DFT results

| compound | space group | theory | result | expt. |
|---|---|---|---|---|
| TaHg₂OF₅ | P1 | r2SCAN+rVV10 | density ρ 7.73 g/cc; signed distance to the hull of all other phases (positive above) -20 meV/atom | - |
| CdLuCI | P3̄m1 | r2SCAN+D4 | density ρ 8.06 g/cc | - |
| Re2H | P-3m1 | DFT (r2SCAN) | density ρ 19.96 g/cc; signed distance to the hull of all other phases (positive above) 17 meV/atom; crystal binding energy relative to isolated atoms 5.79 eV per atom; N(EF) 0.37 per eV per atom | - |
| PtIrTiLi | F4̄3m | DFT (r2SCAN) | density ρ 13.37 g/cc; crystal binding energy relative to isolated atoms 5.60 eV per atom; N(EF) 0.114 per eV per atom | - |
| CdCN2 | R-3m | r2SCAN+D4 | density ρ 4.84 g/cc; signed distance to the hull of all other phases (positive above) -34 meV/atom | - |
| δ-Al₃Pd₂ | P3̄m1 | optB86b-vdW | density ρ 6.09 g/cc; N(EF) 0.243 per eV per atom | density 6.132 g/cm³ (X-ray) |
| AgSnP2Se6 | C2 | r2SCAN+rVV10 | density ρ 5.00 g/cc; signed distance to the hull of all other phases (positive above) 17 meV/atom; crystal binding energy relative to isolated atoms 3.20 eV per atom; N(EF) 0.38 per eV per atom | - |
| Sr2HgO2I2 | C2/m | r2SCAN+rVV10 | density ρ 6.09 g/cc; signed distance to the hull of all other phases (positive above) -82 meV/atom; crystal binding energy relative to isolated atoms 3.90 eV per atom | - |
| Ga₂BaSe₂S₂ | Cccm | DFT (r2SCAN) | density ρ 4.26 g/cc; signed distance to the hull of all other phases (positive above) 9 meV/atom; crystal binding energy relative to isolated atoms 4.00 eV per atom | - |
| Zn₂Ir₄ReLi | P6̄m2 | DFT (r2SCAN) | density ρ 16.30 g/cc; signed distance to the hull of all other phases (positive above) 83 meV/atom; crystal binding energy relative to isolated atoms 5.27 eV per atom; N(EF) 0.69 per eV per atom | - |
| HfHF₃ | R3̄m | DFT (r2SCAN) | density ρ 7.06 g/cc; signed distance to the hull of all other phases (positive above) 197 meV/atom; crystal binding energy relative to isolated atoms 5.21 eV per atom | - |
| Fe2B3 | P63/mmc | DFT (r2SCAN) | density ρ 6.19 g/cc; signed distance to the hull of all other phases (positive above) 172 meV/atom; crystal binding energy relative to isolated atoms 5.62 eV per atom; N(EF) 0.35 per eV per atom | - |